With PET-OMat-S (machine-learned potential), we obtain for CoFeMn4 [P2_1/m] (remark: doubtful: it relaxed to a cell whose proportions differ from the given one's by over 8%) a cell volume per atom of 11.1 Å³ per atom.
With rVV10, we obtain for RuF2I2 [Cmmm] a cell volume per atom of 22.0 Å³ per atom.
With WC, we obtain for In6MoO12 [R-3] (remark: doubtful: it includes the strain energy of another functional's geometry) a formation enthalpy of -1.72 eV/atom.
With MGGAC, we obtain for Al2Co4MoTa [P4/mmm] (biaxially strained by -0.75% in the (001) plane) a magnetic moment per atom of 0.62 μB per atom.
With MACE-MPA-0 (machine-learned potential), we obtain for Ca3ZnO [Pm-3m] a lowest optical phonon frequency at Γ (imaginary shown as negative) of 70.73 cm^-1.
Calculations on HgKSbSr [P-43m] with r2SCAN meta-GGA yield a mass density of 5.485 g/cm³, a mean nearest-neighbor separation of 3.449 angstrom, a unit-cell parameter a of 8.162 angstrom and an average distance from the Sr site to its 8 nearest neighbors of 3.464 angstrom.
Calculations on Pt2Si3Ti3V [P3m1] with MACE-MPA-0 (machine-learned potential) yield a formation enthalpy of -0.23 eV/atom.
Calculations on S5Te3V3Zr [P3m1] with r2SCAN+D3(BJ) yield a formation enthalpy of -0.90 eV/atom.